Compound & Space group & System & Functional & Volume [Å³ per atom] \\
\hline
orthorhombic ordered Ba$_{0.5}$Sr$_{0.5}$TiO$_{3}$ & Amm2 & uniaxial strain ε = -0.75% along [001] & PET-MAD-S 1.6 (machine-learned potential) & 12 \\
trigonal HfZr$_{2}$CN$_{2}$ & P3m1 & under biaxial strain of -1% in the (11$\bar{2}$0) plane & PET-OMAD-S (machine-learned potential) & 12 \\
HfScAuGa & F-43m & - & PBEsol & 19 \\
rhombohedral Cs$_{4}$PtPd & R$\bar{3}$m & - & PBEsol & 43 \\